Mn-Ir-Al compound MnIr3Al2 (P-3m1, no. 164), ++−− spin pattern / r²SCAN (remark: doubtful) / energy relative to the parallel start: 50.80 meV per Mn atom
manganese aluminum germanide (MnAlGe) (Pmmn, no. 59), ++−− spin pattern / SOGGA (remark: doubtful: it includes the strain energy of another functional's geometry) / energy relative to the parallel start: 68.88 meV per Mn atom
manganese copper germanide (Mn2CuGe) (P4/mmm, no. 123), ++−− spin pattern / SCAN+rVV10 (remark: doubtful) / energy relative to the parallel start: -6.206 meV per Mn atom
Mn-Co-Sn compound MnCoSn2 (P6/mmm, no. 191), magnetic ordering: UUD / PBEsol (remark: doubtful) / energy relative to the parallel start: 105.9 meV per Mn atom
MnIr3 (I4/mmm), spins 120° spiral / HSE06 (remark: doubtful) / energy relative to the parallel start: -107.2 meV per Mn atom
manganese palladium antimonide (MnPdSb4) (P2/m, no. 10), +−+− spin arrangement / WC (remark: doubtful: it includes the strain energy of another functional's geometry) / energy relative to the parallel start: 7.036 meV per Mn atom
rubidium manganese chloride (Rb2MnCl6) (Fm-3m, no. 225), noncoplanar tetrahedral spin state / HSE06 (remark: doubtful: the k-mesh, or the interpolation on it, may be too coarse) / energy relative to the parallel start: -15.75 meV per Mn atom
Ta-Mn-Co compound TaMnCo2 (P4/mmm, no. 123), magnetic ordering: UUD / MS-PBEl (remark: doubtful: it includes the strain energy of another functional's geometry) / energy relative to the parallel start: 84.22 meV per Mn atom